HSE06 hybrid DFT predicts that copper replacing silicon in 4H-carborundum (4H polytype, charge 0, spin 3/2, on the hexagonal site of Si, about C3v symmetry, nucleus: Cu with 4 C at 2.01 to 2.02 Å, part of the defect and with the most spin) (remark: not checked against measurements) has a ⁶³Cu quadrupole coupling constant CQ of -2.71 MHz and an EFG asymmetry parameter η of 0.00.